Calculated properties

Calculations on the elementary step *HCl → *Cl + *H on the Al-terminated (110) surface of Al3Ta with rev-vdW-DF2 (remark: not checked against measurements) yield an energy of reaction with all species adsorbed separately of -1.28 eV.